Formula  Space group  Case  Theory  Remark  Result
Pd4Se  P-421c  -2% equibiaxial strain in (001)  PET-OMat-S (machine-learned potential)  -  lowest optical phonon at the zone centre (negative if imaginary) 63.13 cm⁻¹
VWC  P31m  -  r²SCAN+SOC  -  density of states within about 0.2 eV of the Fermi level 0.507 states/eV per atom
eta-Ti3N2  -  -  r2SCAN meta-GGA  -  lowest optical phonon at the zone centre (negative if imaginary) 154.3 cm⁻¹
LiSr2CuO4  P4/mmm  -  PET-OMat-S+D3(BJ) (machine-learned potential)  without LO-TO splitting  highest zone-center phonon 576 cm-1
PtLi2In  P4/mmm  -  r2SCAN meta-GGA  -  resistivity at 300 K 13.5 μΩ cm
SnPb3F4Br4  Cm  -0.8% uniaxial strain along [010]  GW (G0W0 from r²SCAN)  -  computed smallest direct gap 3.735 eV
ordered CaMg1.5Zn0.5  R-3m  -  HSE06 hybrid DFT  doubtful: it includes the strain energy of another functional's geometry  formation energy -0.13 eV/atom
In2TlAl2Sb5  Imm2  P = 6 GPa  HSE06 hybrid DFT  -  computed smallest direct gap 1.151 eV